MnFe4Ga [P-3m1] was studied in r2SCAN meta-GGA, where its B0 equals 122 GPa.
TiAlSi [Cmcm] was studied in r2SCAN meta-GGA, where its B0 equals 128 GPa.
Ti2CAs [P63/mmc] was studied in r2SCAN meta-GGA, where its B0 equals 182 GPa.
Within r2SCAN meta-GGA, KI [Fm-3m] is found to have a B0 of 12 GPa. In experiments on KI (Fm-3m), the bulk modulus is 11.7 GPa (rocksalt, 293 K).